DFT results

Within r²SCAN+rVV10//rev-vdW-DF2, *SiHN(C(CH3)(NCH3))(CH3) → *Me-amd + *SiH over Ru(0001) (Me-amd: N,N'-dimethylacetamidinate) (remark: the same calculation in rev-vdW-DF2 missed its lab check) is found to have a forward activation barrier from the adsorbed reactant of 0.33 eV.

Within rev-vdW-DF2, the decomposition of surface-bound IrO(CH2CHCH2) to surface-bound Ir(CH2CHCH2) and oxygen adatom on Ir(111) (remark: this method missed its lab check) is found to have a forward activation barrier from the adsorbed reactant of 0.45 eV.

the elementary step CHNH* + * → CH* + NH* on Mo(110) was studied in optB88-vdW//rev-vdW-DF2 (remark: the same calculation in rev-vdW-DF2 missed its lab check), where its forward activation barrier from the adsorbed reactant equals 0.64 eV.

the elementary step SiHOC(CH3)(CHC(CH3)(O))* → SiOC(CH3)(CHC(CH3)(O))* + H* over the Rh(111) slab was studied in rev-vdW-DF2 (remark: this method missed its lab check), where its forward activation barrier from the adsorbed reactant equals 0.23 eV.

the reaction Ti(HI)N* → TiN* + HI* on N/Ti-terminated TiN(100) was studied in optB88-vdW//rev-vdW-DF2 (remark: the same calculation in rev-vdW-DF2 missed its lab check; the top lies below the separated reactants or products), where its forward activation barrier from the adsorbed reactant equals 0.33 eV.